Simulation summary

HSE06+D3 run on WSSe in P3m1 finished: volume = 19 Å^3/atom
rVV10 run on Ta-Au compound Ta5Au in C2/m finished: density of states within about 0.2 eV of the Fermi energy = 0.802 states/eV per atom
DD-r2SCANH run on SrTeO3 in P21/c finished: computed smallest direct gap = 6.212 eV
DFT (PBEsol) run on Y2Sr2O2S3 in C2/m (remark: doubtful) finished: directional harmonic mean hole mass ⟨1/m_h*⟩⁻¹ = 0.698 m_0
HSE12s+SOC run on ordered HfNiSi0.5Ge1.5 in Amm2 finished: computed band gap E_g = 0.0 eV
SCAN run on Ca3Cd2Ge4 in C2/m (remark: doubtful: it includes the strain energy of another functional's geometry) finished: enthalpy of formation = -0.5 eV per atom
DFT (r2SCAN) run on Ca-Pd-Cu-Ga compound CaPdCuGa2 in I-4m2, at a pressure of 2.5 GPa finished: density of states within about 0.2 eV of the Fermi energy = 0.448 states/eV per atom
PET-OMat-S (machine-learned potential) run on SnAg2S2Te in Imm2 finished: volume = 28 Å^3/atom